1. inverse perovskite InTi3N: r²SCAN G-modulus 68 GPa, E 177 GPa
2. ThZnN2 (No. 166): HSE06 ΔEf -1.00 eV atom⁻¹
3. K3LiGeO4 (P21/c): r²SCAN K0 38 GPa
4. Nb4WSi3 (I4/mcm), (100) surface: r²SCAN electron work function 4.24 eV
5. ordered Mg0.5Zn0.5SiP2 (No. 17): an optimally tuned hybrid (PBE-based, with a spin-orbit correction) calculated lowest direct band gap minus fundamental band gap from the optimally tuned hybrid 0.00 eV
6. Al2LiAsSe2 (No. 119): r²SCAN+rVV10 net magnetization 0.00 μ_B/atom
7. Cu2PbGeS4 (No. 121): HSE06 volume 21.3 Å³/atom
8. CuSrPH (No. 129): r²SCAN+rVV10 crystallographic density Dx 4.61 g/cm³, ΔE vs. competing phases 55 meV/atom, cohesive energy per atom 3.66 eV atom⁻¹, DOS at the Fermi level 0.38 per eV per atom
9. Ta2Re4B3 (Ima2): r²SCAN+rVV10 calculated Eg 0.00 eV
10. Be2Si7S16 (I-42m), temperature: 300: HSE06 κL along c at 300 K (HSE06, phonon BTE) 7.26 W/m·K
11. HfHg3Te2Br6 (No. 164): r²SCAN+rVV10 ΔEf -0.91 eV atom⁻¹
12. Mg2AsP (P212121): r²SCAN crystallographic density Dx 3.01 g/cm³, ΔE vs. competing phases 135 meV/atom, cohesive energy per atom 2.98 eV atom⁻¹